Relaxed structures from a DFT study of Zn on Si's site near the interface of amorphous SiO2 on amorphous InGaZnO4

They can include metastable forms and reference structures, such as a clean host or a free molecule. Learned potentials proposed many of the starting structures, and made any amorphous part.

A periodic cell (Ga20In20O150Si34Zn21), relaxed in HSE06:
245
Lattice="11 0 0 0 11 0 0 0 26.3236" pbc="T T T"
Si 9.292 10.087 0.073
O 4.714 10.33 0.122
O 7.6 9.984 0.176
O 9.736 0.563 0.352
O 6.723 1.923 0.479
O 1.574 7.514 0.535
O 4.631 3.778 0.62
Zn 0.463 5.836 0.577
Ga 6.272 0.183 0.726
Zn 8.847 2.155 0.665
O 2.145 2.512 0.748
O 2.064 10.447 0.832
In 5.415 5.821 0.93
O 9.565 6.071 1.024
O 6.705 7.451 1.139
O 10.005 9.081 1.151
In 8.677 7.619 1.937
Ga 0.955 8.812 1.896
Zn 3.028 3.917 1.981
In 1.912 1.055 2.221
O 9.093 3.285 2.191
O 1.109 4.8 2.187
O 6.083 10.868 2.496
O 4.365 5.491 2.695
Zn 4.62 9.489 2.655
O 2.718 8.55 2.83
Ga 10.73 3.695 2.862
O 10.982 7.578 3.094
O 6.048 2.968 3.189
O 0.751 10.329 3.167
O 3.536 0.018 3.33
O 0.478 2.095 3.331
O 3.186 2.576 3.41
Zn 7.912 2.638 3.546
Zn 3.716 7.094 3.715
O 8.22 8.656 3.669
Ga 5.644 4.639 3.804
Zn 7.474 10.422 3.834
O 7.105 5.764 3.894
Zn 0.86 6.004 3.874
In 5.064 1.326 3.983
O 5.17 8.344 4.182
Ga 2.277 9.931 4.153
O 8.61 0.945 4.258
O 10.377 4.677 4.447
In 10.684 0.716 4.686
Zn 6.883 7.539 4.798
In 10.022 8.287 4.805
O 2.458 6.3 4.935
Ga 2.594 2.3 5.15
O 6.234 0.047 5.248
O 1.782 0.658 5.42
In 8.473 5.096 5.39
O 7.41 3.318 5.536
O 4.874 4.8 5.465
O 2.719 9.152 5.711
O 10.478 9.974 5.785
O 4.297 2.002 5.881
O 8.672 7.087 5.884
Zn 5.094 9.497 5.851
O 1.841 3.743 5.986
O 0.275 7.152 6.144
Zn 10.921 3.797 6.238
Ga 3.165 5.048 6.232
O 10.151 2.007 6.295
In 7.965 1.364 6.356
Ga 2 7.651 6.484
Ga 5.688 3.701 6.765
O 6.257 8.086 6.779
O 9.54 4.885 7.298
In 2.148 10.658 7.289
O 3.219 6.547 7.385
Ga 10.08 6.74 7.524
O 4.342 10.35 7.462
O 6.261 2.102 7.57
O 8.131 10.641 7.575
Ga 4.675 1.174 7.657
O 3.958 4.072 7.733
O 6.655 5.032 7.732
Zn 10.051 10.01 7.69
Zn 5.334 6.637 7.816
Ga 7.554 8.88 7.821
O 1.716 8.731 8.162
O 2.927 1.44 8.295
Zn 10.566 1.847 8.26
O 9.259 8.239 8.291
O 0.439 0.137 8.402
O 8.631 2.285 8.48
Ga 8.041 4.098 8.634
Ga 2.657 3.22 8.701
O 0.78 3.38 8.784
O 0.449 6.287 8.808
O 4.554 7.748 9.303
In 2.344 7.122 9.384
O 5.404 0.775 9.54
Ga 7.15 1.459 9.477
O 6.864 9.011 9.547
In 4.846 9.785 9.504
Ga 10.93 4.764 9.679
O 9.063 5.008 9.912
Zn 1.069 9.753 9.956
O 6.936 3.276 10.109
O 3.402 3.16 10.406
O 2.99 10.262 10.395
O 10.287 10.236 10.591
O 3.495 5.916 10.668
Zn 5.181 3.808 10.8
In 8.443 9.381 10.787
In 3.028 1.216 10.923
O 7.913 0.64 11.024
O 6.249 5.769 10.995
Ga 4.949 7.01 10.966
O 1.431 8.128 11.16
O 0.671 5.028 11.336
Ga 8.048 5.792 11.265
O 9.818 2.557 11.44
Ga 10.382 0.804 11.59
O 9.005 7.309 11.624
O 1.147 1.313 11.868
In 7.819 2.695 12.034
Zn 2.507 5.287 12.101
O 4.601 8.369 12.17
In 0.038 6.925 12.259
O 5.717 2.517 12.36
Zn 0.07 3.572 12.593
O 7.395 9.228 12.607
O 8.113 4.697 12.802
O 3.567 1.066 12.951
In 2.593 8.648 12.959
Zn 7.808 0.068 13.172
O 9.838 10.837 13.155
O 3.222 3.965 13.27
O 1.894 6.712 13.41
O 5.857 0.055 13.488
Si 5.062 1.482 13.459
Ga 5.62 9.196 13.527
O 10.418 5.356 13.617
Zn 8.44 8.008 13.655
O 1.901 3.659 13.815
O 10.354 8.312 13.756
O 1.289 10.131 13.845
In 1.705 1.386 13.973
O 8.153 1.796 13.957
Si 10.711 9.844 14.103
O 10.765 2.34 14.16
Si 8.957 5.055 14.196
O 5.822 5.553 14.556
O 3.932 9.191 14.576
O 6.546 8.145 14.749
O 5.05 2.171 14.893
Si 9.351 2.332 14.926
Zn 1.415 5.513 14.898
O 8.267 6.378 14.879
In 4.523 4.082 14.957
O 8.856 3.851 15.236
Si 6.658 6.644 15.329
O 10.207 10.084 15.625
O 2.226 1.635 15.896
O 3.191 5.407 15.903
O 0.132 5.309 16.212
Si 4.019 9.515 16.178
O 9.507 1.522 16.31
O 5.265 10.518 16.347
O 7.787 10.64 16.595
Si 9.365 10.959 16.689
O 2.698 10.204 16.793
O 6.48 6.644 16.94
O 4.353 8.191 17.024
Si 2.428 0.77 17.204
Si 6.41 0.097 17.304
O 4.34 3.663 17.26
O 6.213 1.7 17.484
Si 3.369 5.002 17.454
Si 0.398 5.274 17.748
Si 5.286 7.208 17.894
O 3.688 1.281 18.11
Si 4.871 2.359 18.103
O 1.934 4.751 18.12
O 1.163 0.891 18.192
O 9.893 10.632 18.171
O 4.303 5.997 18.323
O 0.291 6.782 18.379
O 10.371 4.333 18.573
O 6.359 10.483 18.795
Si 10.867 0.571 19.066
O 5.927 7.935 19.199
O 9.987 1.872 19.423
O 5.227 2.897 19.577
O 2.393 7.902 19.569
Si 0.934 7.215 19.77
Si 10.232 3.395 19.861
Si 5.813 9.429 19.868
O 4.238 9.661 20.164
O 0.321 10.874 20.435
O 0.008 8.283 20.549
O 3.065 4.001 20.589
O 0.584 3.393 20.748
O 1.146 5.929 20.712
Si 4.626 3.717 20.815
O 8.995 3.923 20.776
Si 3.216 8.588 20.782
O 5.338 5.163 20.964
Si 1.657 4.49 21.19
Si 0.564 9.582 21.344
O 6.564 9.643 21.271
O 3.999 7.444 21.624
O 2.133 9.362 21.699
Si 4.997 6.27 22.09
O 4.84 2.87 22.162
Si 8.729 3.859 22.359
O 6.417 6.9 22.478
O 7.443 2.945 22.658
O 10.794 9.754 22.733
O 1.815 4.645 22.787
O 8.864 7.957 22.834
Si 6.684 10.263 22.775
O 6.011 0.724 22.919
O 8.47 5.333 23.023
O 8.277 10.508 23.009
Si 6.023 2.314 23.099
O 10.083 3.35 23.07
Si 7.818 6.807 23.235
O 4.311 5.481 23.346
Si 9.382 9.403 23.384
Si 2.861 5.027 23.939
O 6.059 9.288 23.874
O 5.688 2.761 24.616
Si 10.536 3.437 24.624
O 2.942 3.688 24.85
O 2.361 6.346 24.754
O 7.586 6.879 24.845
O 0.705 2.353 24.862
O 9.609 9.385 24.972
O 2.95 0.915 25.146
O 2.836 9.093 25.099
O 10.877 4.936 25.185
O 9.118 3.196 25.403
Si 2.212 2.358 25.462
In 8.697 5.268 25.712
Si 2.766 7.583 25.725
In 6.232 8.422 25.664
Si 3.127 10.48 25.927
Si 5.92 3.206 26.149
O 4.322 7.289 26.195
O 6.837 4.558 26.29

A periodic cell (Ga20In20O150Si34Zn21), relaxed in HSE06:
245
Lattice="11 0 0 0 11 0 0 0 26.3236" pbc="T T T"
O 6.868 4.557 0.013
Si 9.311 10.088 0.098
O 4.745 10.324 0.053
O 7.621 9.977 0.186
O 9.757 0.56 0.399
O 6.713 1.902 0.43
O 1.56 7.5 0.528
Zn 8.836 2.153 0.6
O 4.641 3.767 0.589
Zn 0.441 5.816 0.583
Ga 6.271 0.163 0.731
O 2.165 2.497 0.732
O 2.11 10.443 0.816
In 5.4 5.811 0.926
O 9.536 6.056 1.006
O 6.654 7.466 1.136
O 9.999 9.065 1.179
In 8.63 7.613 1.884
Ga 0.941 8.751 1.902
Zn 3.006 3.883 1.977
In 1.911 1.015 2.201
O 9.062 3.223 2.186
O 1.06 4.738 2.176
O 6.062 10.792 2.494
O 4.335 5.422 2.68
Zn 4.631 9.402 2.733
O 2.737 8.487 2.835
Ga 10.703 3.614 2.856
O 10.985 7.513 3.08
O 0.756 10.275 3.127
O 6.013 2.841 3.193
O 0.46 2.02 3.322
O 3.519 10.962 3.338
O 3.145 2.553 3.445
Zn 7.873 2.497 3.482
Zn 3.684 7.011 3.738
O 8.173 8.571 3.657
Ga 5.574 4.516 3.786
O 7.034 5.625 3.911
Zn 0.806 5.923 3.869
Zn 7.42 10.319 3.872
In 5.044 1.217 4.026
Ga 2.254 9.87 4.146
O 8.57 0.85 4.258
O 5.156 8.229 4.274
O 10.372 4.542 4.479
In 10.654 0.634 4.661
In 9.963 8.191 4.768
O 2.424 6.146 4.901
Zn 6.854 7.408 4.854
Ga 2.567 2.228 5.169
O 6.171 10.91 5.282
O 1.756 0.585 5.407
O 4.79 4.583 5.444
In 8.43 4.958 5.356
O 7.316 3.184 5.595
O 2.658 9.043 5.696
O 10.58 9.852 5.72
O 8.607 6.969 5.817
O 4.255 1.885 5.918
Zn 5.08 9.326 5.986
O 0.203 7.023 6.071
O 1.885 3.588 6.249
O 10.131 1.895 6.298
Zn 10.896 3.688 6.307
Ga 3.178 4.996 6.255
In 7.953 1.28 6.376
Ga 1.903 7.548 6.443
Ga 5.676 3.559 6.752
O 6.258 7.976 6.974
In 2.048 10.515 7.244
O 9.463 4.793 7.258
O 3.07 6.45 7.354
O 8.21 10.529 7.443
Ga 10.033 6.628 7.483
Ga 4.543 0.993 7.642
O 6.153 1.877 7.627
Zn 10.079 9.845 7.601
O 4.259 10.179 7.563
O 6.61 4.932 7.699
O 4.012 3.945 7.873
Ga 7.574 8.864 7.885
O 9.26 8.133 8.241
O 1.575 8.648 8.156
O 2.795 1.291 8.261
Zn 10.405 1.71 8.318
O 0.354 0.035 8.419
O 8.52 2.244 8.448
Zn 5.718 6.676 8.423
Ga 2.441 3.08 8.475
Ga 8.003 4.048 8.595
O 0.396 6.146 8.725
O 0.605 3.28 8.761
In 2.337 6.954 9.268
Ga 6.855 1.513 9.44
O 4.349 7.69 9.506
O 6.89 9.102 9.596
O 5.093 0.698 9.683
Ga 10.821 4.7 9.686
In 4.815 9.624 9.727
Zn 4.91 4.181 9.809
O 8.973 4.957 9.901
Zn 0.959 9.736 9.911
O 6.685 3.326 9.952
O 3.199 3.085 10.25
O 3.468 5.608 10.422
O 6.22 6.125 10.421
O 2.84 10.111 10.673
O 7.772 0.722 10.838
In 3.155 1.151 10.814
O 10.295 10.249 10.794
O 1.26 7.879 10.945
In 8.331 9.644 10.954
Ga 7.861 5.802 11.184
O 0.577 5.063 11.317
Ga 4.69 6.744 11.386
O 9.898 2.546 11.466
Zn 2.556 4.41 11.589
Ga 10.541 0.841 11.743
O 8.864 7.264 11.72
O 1.306 1.282 11.876
In 7.868 2.646 11.86
O 4.827 8.569 12.09
O 2.009 7.69 12.206
O 5.813 2.323 12.308
In 10.894 6.869 12.264
O 7.598 4.609 12.544
Zn 0 3.75 12.721
In 2.927 9.543 12.806
O 3.673 0.771 12.903
O 4.464 5.518 12.85
O 7.587 9.453 12.884
O 2.095 3.719 13.288
O 9.885 10.994 13.328
Si 5.097 1.435 13.475
Ga 5.797 9.144 13.615
In 5.869 4.2 13.714
O 10.39 5.442 13.703
Zn 8.515 7.895 13.658
O 10.457 8.394 13.669
O 5.946 0.088 13.828
Zn 7.905 0.191 13.783
In 1.837 1.669 13.943
O 1.336 10.329 13.941
O 8.2 2.077 14.036
O 10.845 2.47 14.176
Si 10.79 9.903 14.154
Zn 3.07 4.979 14.271
O 6.659 7.738 14.522
O 4.807 2.572 14.563
O 4.085 9.2 14.605
Si 9.462 2.485 14.995
Si 9.826 5.399 15.214
O 6.397 5.167 15.387
O 8.676 6.567 15.372
O 9.163 3.976 15.543
Si 7.011 6.585 15.632
O 10.221 9.997 15.68
O 3.393 5.846 15.81
O 2.192 1.789 15.899
O 0.066 5.648 16.203
Si 4.073 9.594 16.203
O 9.645 1.509 16.268
O 5.329 10.58 16.39
O 7.836 10.739 16.565
O 2.738 10.341 16.694
Si 9.438 10.974 16.702
O 6.703 7.111 17.123
O 4.361 8.338 17.145
Si 2.475 0.891 17.169
O 4.327 3.743 17.159
Si 3.555 5.158 17.23
Si 6.462 0.198 17.324
O 6.253 1.799 17.407
Si 0.546 5.481 17.725
O 2.054 4.928 17.862
Si 4.902 2.511 17.992
Si 5.349 7.374 17.975
O 3.756 1.374 18.052
O 1.234 0.93 18.202
O 4.469 6.056 18.249
O 9.929 10.708 18.206
O 0.461 6.974 18.355
O 10.522 4.507 18.522
O 6.439 10.591 18.82
Si 10.917 0.675 19.061
O 10.062 2.021 19.326
O 5.873 8.067 19.354
O 5.305 3.03 19.48
O 2.53 8.077 19.624
Si 10.315 3.535 19.79
Si 1.083 7.365 19.775
Si 5.874 9.586 19.94
O 4.326 9.878 20.326
O 0.313 0.011 20.469
O 3.115 4.048 20.512
O 1.275 6.027 20.646
O 0.116 8.393 20.558
O 0.64 3.503 20.704
Si 4.687 3.817 20.724
O 9.079 4.061 20.715
O 5.326 5.293 20.936
Si 3.301 8.768 20.872
Si 1.74 4.574 21.137
O 6.702 9.777 21.302
Si 0.607 9.714 21.364
O 4.029 7.589 21.724
O 2.174 9.534 21.743
O 4.92 2.962 22.074
Si 5.014 6.367 22.097
Si 8.792 3.948 22.297
O 6.452 6.965 22.477
O 7.506 3.026 22.572
O 1.878 4.702 22.737
O 10.818 9.838 22.746
Si 6.742 10.359 22.82
O 6.062 0.818 22.936
O 8.889 8.037 22.85
Si 6.083 2.414 23.038
O 10.129 3.412 23.025
O 8.523 5.405 23.007
O 8.322 10.598 23.129
Si 7.85 6.874 23.232
O 4.348 5.542 23.351
Si 9.425 9.468 23.423
Si 2.9 5.051 23.918
O 6.08 9.359 23.875
O 5.757 2.882 24.555
Si 10.552 3.454 24.588
O 0.718 2.369 24.844
O 2.957 3.694 24.814
O 2.36 6.342 24.751
O 7.596 6.913 24.843
O 9.682 9.396 25.006
O 2.962 0.919 25.119
O 2.834 9.087 25.084
O 10.877 4.946 25.176
O 9.123 3.194 25.347
Si 2.23 2.365 25.439
In 6.198 8.445 25.649
In 8.696 5.273 25.664
Si 2.757 7.581 25.718
Si 3.149 10.481 25.896
Si 5.941 3.218 26.119
O 4.31 7.285 26.194

A periodic cell (Ga20In20O150Si34Zn21, charge -2), relaxed in HSE06:
245
Lattice="11 0 0 0 11 0 0 0 26.3236" pbc="T T T"
Si 9.295 10.063 0.067
O 7.607 9.972 0.156
O 9.745 0.548 0.274
O 6.718 1.895 0.418
O 1.559 7.507 0.521
Zn 8.839 2.127 0.621
O 4.639 3.762 0.575
Zn 0.452 5.812 0.603
Ga 6.271 0.161 0.737
O 2.173 2.505 0.726
O 2.155 10.485 0.803
In 5.416 5.797 0.96
O 9.55 6.058 1
O 6.714 7.419 1.101
O 9.988 9.072 1.163
In 8.673 7.6 1.939
Zn 2.984 3.898 2.013
Ga 0.936 8.733 1.95
In 1.92 1.026 2.217
O 9.03 3.21 2.174
O 1.052 4.739 2.173
O 6.058 10.784 2.483
O 4.32 5.409 2.677
Ga 10.672 3.625 2.847
O 2.692 8.497 2.841
Zn 4.623 9.421 2.78
O 10.917 7.51 3.074
O 0.755 10.292 3.11
O 5.982 2.847 3.171
O 0.416 2.014 3.282
O 3.516 10.963 3.344
O 3.137 2.529 3.426
Zn 7.86 2.533 3.543
Zn 3.663 7.015 3.731
O 8.161 8.592 3.664
Ga 5.562 4.512 3.821
O 7.015 5.636 3.901
Zn 0.756 5.93 3.943
Zn 7.4 10.336 3.914
In 5.029 1.237 4.057
O 5.141 8.207 4.228
Ga 2.232 9.904 4.177
O 8.566 0.849 4.271
O 10.299 4.579 4.418
In 10.643 0.662 4.687
In 9.932 8.214 4.803
O 2.404 6.204 4.888
Zn 6.822 7.415 4.873
Ga 2.576 2.267 5.182
O 6.096 10.879 5.263
O 1.765 0.614 5.41
In 8.376 4.972 5.41
O 7.333 3.163 5.513
O 4.762 4.623 5.457
O 2.739 9.075 5.691
O 10.687 9.85 5.692
O 8.577 6.991 5.821
O 4.249 1.911 5.953
O 1.798 3.69 5.997
Zn 4.996 9.317 5.987
O 0.192 7.037 6.052
Zn 10.892 3.718 6.245
O 10.132 1.92 6.325
Ga 3.104 5.028 6.281
In 7.963 1.342 6.427
Ga 1.886 7.614 6.457
Ga 5.546 3.579 6.825
O 6.241 7.971 6.9
O 9.523 4.792 7.195
O 8.275 10.485 7.244
In 2.099 10.599 7.28
O 2.985 6.486 7.377
Ga 10.049 6.621 7.502
O 6.67 4.883 7.636
Zn 10.141 9.855 7.584
O 4.258 10.234 7.589
O 6.171 1.961 7.661
Ga 4.587 1.039 7.763
O 3.886 3.999 7.781
Ga 7.574 8.875 7.78
O 1.551 8.717 8.07
O 9.258 8.157 8.207
O 0.382 0.084 8.404
O 2.847 1.37 8.385
Zn 10.472 1.779 8.355
Zn 5.788 6.584 8.385
O 8.522 2.189 8.509
Ga 7.954 3.994 8.662
O 0.411 6.209 8.733
Ga 2.587 3.168 8.757
O 0.721 3.317 8.809
In 2.298 7.114 9.329
O 4.441 7.646 9.396
O 6.907 9.248 9.465
Ga 6.925 1.473 9.609
O 5.177 0.713 9.695
Ga 10.88 4.738 9.657
O 9.037 5.03 9.722
In 4.818 9.61 9.714
Zn 0.927 9.758 9.937
O 6.77 3.306 10.097
O 6.456 6.271 10.324
O 3.281 3.128 10.507
O 3.228 5.826 10.617
O 2.93 10.114 10.638
O 10.241 10.364 10.698
In 8.394 9.509 10.85
In 3.105 1.112 10.929
Zn 5.093 3.788 11.05
O 1.302 8.147 10.961
O 7.727 0.669 11.083
Ga 8.062 5.879 11.098
Ga 4.811 6.662 11.204
O 9.738 2.515 11.331
O 0.478 5.031 11.365
O 9.029 7.39 11.572
Ga 10.482 0.897 11.719
Zn 2.417 4.604 11.794
O 1.232 1.414 11.86
In 7.766 2.781 12.041
O 4.702 8.394 12.057
In 0.107 7.019 12.24
O 5.722 2.346 12.339
O 4.998 5.186 12.411
O 8.336 4.717 12.468
Zn 10.322 3.959 12.559
In 2.644 8.872 12.681
O 7.448 9.357 12.695
O 3.583 0.992 12.982
O 9.865 0.008 13.299
Zn 7.831 0.197 13.311
O 1.929 7.029 13.306
Si 5.054 1.445 13.531
Zn 8.444 7.889 13.524
Ga 5.7 9.123 13.504
O 2.505 3.938 13.586
O 5.9 0.062 13.709
O 10.294 8.394 13.688
O 1.312 10.143 13.729
In 1.822 1.9 13.868
O 10.619 5.527 13.857
O 8.192 2.01 14.028
O 10.795 2.641 14.03
Si 10.772 9.882 14.082
In 4.624 4.383 14.308
Zn 1.751 5.589 14.517
O 6.656 7.743 14.453
O 4.068 9.161 14.533
O 4.873 2.397 14.791
Si 9.46 2.471 14.93
O 6.25 5.18 15.246
Si 9.791 5.382 15.229
O 8.614 6.49 15.389
O 9.146 3.95 15.536
Si 6.942 6.55 15.529
O 3.341 5.545 15.688
O 10.323 10.023 15.655
O 2.017 1.811 15.881
Si 4.067 9.592 16.094
O 9.714 1.51 16.207
O 0.065 5.597 16.25
O 5.359 10.527 16.346
O 2.74 10.365 16.581
O 7.884 10.721 16.573
Si 9.482 10.974 16.634
O 6.63 7.088 17.036
Si 2.438 0.887 17.087
O 4.281 8.335 17.08
O 4.373 3.725 17.185
Si 3.525 5.088 17.214
Si 6.492 0.152 17.274
O 6.279 1.752 17.415
Si 0.517 5.434 17.78
O 2.035 4.894 17.866
Si 5.294 7.382 17.885
O 3.742 1.354 17.956
Si 4.92 2.445 17.97
O 1.279 0.879 18.224
O 4.398 6.069 18.17
O 9.957 10.688 18.153
O 0.432 6.934 18.383
O 10.504 4.461 18.569
O 6.43 10.555 18.784
Si 10.938 0.618 19.034
O 10.085 1.962 19.333
O 5.819 8.043 19.285
O 5.28 2.94 19.483
O 2.509 8.059 19.612
Si 10.305 3.466 19.82
Si 1.079 7.326 19.791
Si 5.855 9.555 19.891
O 4.31 9.86 20.301
O 3.094 3.958 20.522
O 0.304 10.942 20.45
O 1.302 5.973 20.624
O 0.112 8.328 20.6
O 0.622 3.463 20.744
Si 4.673 3.746 20.719
O 9.053 3.972 20.724
O 5.288 5.238 20.896
Si 3.299 8.744 20.852
Si 1.739 4.525 21.154
O 6.678 9.73 21.262
Si 0.604 9.67 21.372
O 4.034 7.555 21.683
O 2.176 9.498 21.741
O 4.924 2.913 22.076
Si 5.013 6.326 22.057
Si 8.78 3.894 22.312
O 6.462 6.911 22.404
O 7.504 2.964 22.595
O 1.88 4.703 22.743
O 8.888 7.991 22.804
O 10.818 9.803 22.753
Si 6.735 10.301 22.787
O 6.052 0.76 22.928
O 10.124 3.381 23.038
O 8.513 5.367 22.965
Si 6.075 2.357 23.052
O 8.32 10.55 23.07
Si 7.843 6.833 23.197
O 4.354 5.522 23.323
Si 9.411 9.418 23.401
O 6.104 9.277 23.834
Si 2.909 5.056 23.923
O 5.739 2.836 24.555
Si 10.556 3.455 24.604
O 2.388 6.361 24.739
O 0.733 2.378 24.837
O 2.966 3.7 24.808
O 7.585 6.878 24.799
O 9.636 9.327 24.982
O 2.977 0.934 25.087
O 2.845 9.093 25.08
O 10.885 4.954 25.163
Si 2.242 2.37 25.442
O 9.134 3.198 25.367
In 8.691 5.272 25.688
Si 2.768 7.593 25.731
In 6.21 8.433 25.657
Si 3.171 10.499 25.881
Si 5.934 3.204 26.119
O 4.318 7.288 26.212
O 6.857 4.548 26.3
O 4.777 10.334 26.306

A periodic cell (Ga20In20O150Si34Zn21, charge +2), relaxed in HSE06:
245
Lattice="11 0 0 0 11 0 0 0 26.3236" pbc="T T T"
Si 9.381 10.076 0.049
O 6.917 4.524 0.07
O 7.684 9.958 0.156
O 4.701 10.3 0.191
O 9.831 0.531 0.438
O 6.741 1.867 0.424
Zn 8.884 2.111 0.48
O 4.672 3.739 0.593
Zn 0.49 5.786 0.556
O 1.619 7.447 0.556
Ga 6.3 0.117 0.716
O 2.121 2.465 0.723
O 2.045 10.374 0.821
In 5.458 5.786 0.964
O 9.598 6.001 1.048
O 6.753 7.421 1.125
O 10.066 9.023 1.104
Zn 3.03 3.859 1.92
In 8.725 7.602 1.89
Ga 0.96 8.773 1.858
O 9.158 3.144 2.104
In 1.855 0.989 2.178
O 1.088 4.72 2.19
O 6.073 10.811 2.503
O 4.344 5.418 2.691
Zn 4.584 9.434 2.659
Ga 10.734 3.601 2.865
O 2.711 8.497 2.854
O 10.958 7.537 3.081
O 0.723 10.299 3.14
Zn 7.9 2.386 3.271
O 6.072 2.85 3.253
O 3.479 10.971 3.326
O 3.199 2.566 3.405
O 0.554 2.067 3.476
Zn 3.682 7.017 3.718
O 8.178 8.575 3.657
Ga 5.55 4.509 3.82
Zn 0.793 5.936 3.816
O 7.023 5.605 3.908
Zn 7.38 10.306 3.897
In 5.01 1.234 3.973
O 5.153 8.258 4.245
Ga 2.224 9.876 4.155
O 8.539 0.854 4.258
O 10.332 4.529 4.484
In 10.613 0.63 4.705
Zn 6.843 7.404 4.784
In 9.943 8.184 4.785
O 2.39 6.176 4.893
Ga 2.467 2.248 5.065
In 8.4 4.916 5.33
O 6.12 10.961 5.316
O 1.739 0.585 5.434
O 4.773 4.643 5.48
O 2.658 9.05 5.711
O 10.615 9.83 5.743
O 7.221 3.223 5.806
O 8.568 6.94 5.829
O 4.199 1.946 5.856
Zn 5.03 9.306 5.975
O 0.156 7.003 6.093
O 1.819 3.58 6.218
Ga 3.12 4.995 6.238
O 10.009 1.897 6.337
Zn 10.829 3.67 6.318
In 7.817 1.271 6.378
Ga 1.868 7.537 6.398
Ga 5.594 3.573 6.807
O 6.194 7.985 7.006
In 1.984 10.501 7.248
O 9.344 4.771 7.308
O 3.017 6.453 7.352
O 8.204 10.514 7.372
Ga 4.459 1.009 7.45
Ga 9.938 6.626 7.472
Zn 10.053 9.82 7.607
O 4.251 10.203 7.595
O 6.017 1.863 7.8
O 3.895 3.934 7.844
O 6.42 4.872 7.948
Ga 7.52 8.894 7.877
O 1.495 8.652 8.159
O 2.787 1.264 8.286
Zn 10.275 1.68 8.321
O 9.184 8.131 8.268
O 0.306 0.052 8.427
Ga 2.344 3.056 8.429
Zn 5.623 6.727 8.43
O 8.391 2.204 8.622
Ga 7.942 4.025 8.618
O 0.507 3.26 8.732
O 0.284 6.139 8.744
In 2.234 6.941 9.234
O 4.231 7.757 9.536
Ga 6.731 1.516 9.649
O 6.842 9.246 9.58
Zn 4.828 4.196 9.719
Ga 10.733 4.672 9.681
In 4.748 9.684 9.73
Zn 0.88 9.736 9.905
O 8.876 4.916 9.981
O 5.058 0.685 10.077
O 3.091 3.084 10.217
O 6.554 3.308 10.203
O 3.429 5.6 10.367
O 6.171 6.291 10.413
In 3.009 1.137 10.723
O 2.73 10.1 10.704
O 10.176 10.305 10.722
O 1.211 7.877 10.945
In 8.277 9.588 10.975
Ga 7.785 5.931 11.141
O 7.673 0.817 11.2
O 0.526 5.059 11.298
Ga 4.579 6.842 11.292
O 9.849 2.637 11.493
Zn 2.476 4.409 11.521
Ga 10.429 0.89 11.67
O 8.838 7.359 11.667
O 1.207 1.297 11.852
In 7.848 2.915 11.944
O 4.795 8.614 12.123
In 10.849 6.86 12.207
O 2.006 7.645 12.171
O 5.54 2.546 12.6
O 7.452 4.859 12.617
Zn 10.976 3.757 12.74
O 4.303 5.728 12.831
In 2.891 9.487 12.806
O 3.562 0.741 12.944
O 7.526 9.416 12.936
O 2.027 3.69 13.244
O 9.868 0.018 13.275
Zn 7.878 0.314 13.421
Si 4.967 1.248 13.478
O 10.449 8.403 13.606
O 10.333 5.465 13.683
Zn 8.54 7.902 13.673
Ga 5.791 9.047 13.661
O 5.934 0.088 13.874
In 1.675 1.595 13.925
In 5.824 5.064 13.937
O 1.306 10.325 13.925
O 8.158 2.164 13.984
O 5.115 2.811 14.058
Si 10.748 9.914 14.107
O 10.806 2.49 14.246
Zn 2.861 4.967 14.248
O 6.695 7.555 14.525
O 4.116 9.158 14.638
Si 9.385 2.507 15.016
Si 9.905 5.407 15.241
O 8.856 6.661 15.52
O 9.178 4.014 15.573
O 3.82 5.655 15.607
O 10.19 9.993 15.622
O 2.647 1.7 15.684
O 6.659 5.196 15.716
Si 7.226 6.67 15.842
O 0.246 5.558 16.113
O 9.486 1.474 16.24
Si 4.1 9.538 16.249
O 5.362 10.515 16.43
O 2.769 10.3 16.723
O 7.854 10.562 16.71
Si 9.422 10.927 16.696
O 4.525 3.618 17.047
Si 2.607 0.897 17.075
Si 3.817 5.064 17.108
O 6.843 7.357 17.23
O 4.365 8.262 17.173
Si 6.495 0.089 17.412
O 6.338 1.699 17.456
O 2.279 4.915 17.639
Si 0.745 5.42 17.649
O 1.24 1.103 17.902
Si 5.008 2.448 18.029
Si 5.419 7.392 18.037
O 3.814 1.354 18.067
O 4.704 5.956 18.139
O 10.066 10.689 18.141
O 0.643 6.91 18.269
O 10.761 4.427 18.461
Si 0.068 0.692 18.927
O 6.381 10.533 18.913
O 10.177 1.985 19.29
O 5.354 3.057 19.482
O 5.814 8.032 19.465
Si 1.132 7.328 19.741
O 2.607 7.995 19.676
Si 10.447 3.497 19.754
Si 5.838 9.554 20.062
O 0.636 10.982 20.249
O 0.134 8.398 20.423
O 3.178 4.138 20.47
O 4.3 9.851 20.461
O 9.177 4.035 20.62
O 1.227 5.991 20.634
O 0.743 3.448 20.71
Si 4.737 3.854 20.73
O 5.407 5.312 20.97
Si 3.299 8.697 20.968
Si 1.789 4.574 21.142
Si 0.632 9.714 21.243
O 6.696 9.746 21.396
O 4.031 7.534 21.827
O 2.122 9.411 21.809
O 4.933 2.982 22.07
Si 8.837 3.958 22.201
Si 5.067 6.347 22.165
O 7.534 3.051 22.487
O 10.704 9.99 22.511
O 6.473 7.007 22.555
O 1.954 4.702 22.735
O 8.579 5.438 22.845
O 8.919 8.083 22.828
O 6.051 0.851 22.936
Si 6.708 10.381 22.897
Si 6.123 2.447 23.015
O 10.161 3.427 22.962
Si 7.93 6.874 23.195
O 8.276 10.628 23.223
O 4.428 5.482 23.404
Si 9.439 9.532 23.365
Si 2.967 4.995 23.941
O 6.012 9.426 23.976
O 5.84 2.922 24.542
Si 10.568 3.446 24.527
O 0.718 2.345 24.801
O 2.986 3.618 24.809
O 2.428 6.268 24.803
O 7.72 6.875 24.82
O 9.811 9.468 24.932
O 2.871 9.031 25.113
O 2.946 0.857 25.151
O 10.895 4.921 25.16
O 9.123 3.182 25.262
Si 2.217 2.312 25.424
In 6.293 8.364 25.636
In 8.739 5.242 25.706
Si 2.818 7.525 25.747
Si 3.139 10.425 25.932
Si 5.979 3.201 26.12
O 4.377 7.255 26.225
